{"formula": "K3Fe2O4", "sg": "Fdd2", "xc": "r²SCAN+U", "E_f [eV/atom]": -1.6}
{"formula": "TiNb4V3O10", "sg": "C2/c", "xc": "r²SCAN+U", "computed energy gap [eV]": 1.4}
{"formula": "Ga4N3", "sg": "C2/m", "xc": "HSE", "computed energy gap [eV]": 1.6}
{"formula": "GaAl3Sb4", "sg": "P-43m", "xc": "r²SCAN+rVV10", "E_f [eV/atom]": -0.2}
{"formula": "InGa12AlN14", "sg": "R3", "xc": "strained cells' levels (r²SCAN, without spin-orbit coupling)", "deformation potential constant for holes [eV]": 2.1}
{"formula": "Lu3HfN4", "sg": "Cmmm", "xc": "r²SCAN, from the Fermi surface", "direction-averaged plasma frequency [eV]": 5.28}
{"formula": "Mo2CH", "sg": "R-3m", "case": "spin-orbit: if heavy", "xc": "anisotropic Eliashberg theory in r²SCAN", "anisotropic Eliashberg Tc with the r2SCAN functional (incl. SOC correction, if any) [K]": 13.0}
{"formula": "SnSb2Te4", "sg": "P63mc", "xc": "r²SCAN+rVV10", "shear modulus G [GPa]": 19, "Young modulus [GPa]": 49}
{"formula": "Ba2CuTeO6", "sg": "P-1", "xc": "r²SCAN+U", "mass density [g cm⁻³]": 6.56}
{"formula": "CaHfZrN3", "sg": "P-3m1", "xc": "r²SCAN", "polarised reflectance contrast ΔR at 555 nm [points]": 15}
{"formula": "Re2IrB6", "sg": "Cmcm", "xc": "r²SCAN", "mass density [g cm⁻³]": 12.77, "energy relative to competing phases [meV/atom]": 23, "cohesive energy [eV/atom]": 6.94, "electronic DOS g(E_F) [per eV per atom]": 0.25}
{"formula": "VS2", "sg": "I-42d", "xc": "HSE", "computed energy gap [eV]": 0.8}